[ωB97M-V/SMD//B3LYP-D4] transition state in the aqueous cleavage of the Si-H bond of SiH(CH3)2-H (a cluster model of hydrogen-rich SiC or SiCO) by HF2⁻, 3 further explicit waters, etchant at 1 mol/L, direct path with no adduct; at this point: Si-F forms, Si-H breaks and H transfer: Wiberg bond index of the Si–H bond to the leaving group = 0.27, central Si atomic charge (IAO) = 1.30 e, IAO partial charge of the leaving hydrogen atom = -0.26 e, Wiberg bond index (WBI) for the incipient Si–F bond = 0.42
[ωB97M-V/SMD//B3LYP-D4] transition state in the aqueous oxidation of the Si-H bond of SiH(CH3)2-H (a cluster model of hydrogen-rich SiC or SiCO) by H2O2, 3 further explicit waters, etchant at 1 mol/L, one-step oxidation; at this point: Si-O forms, H-O forms, Si-H breaks and O-O breaks: Wiberg bond index of the Si–H bond to the leaving group = 0.72, central Si atomic charge (IAO) = 1.12 e, IAO partial charge of the leaving hydrogen atom = -0.16 e, Wiberg bond index (WBI) for the incipient Si–O bond = 0.36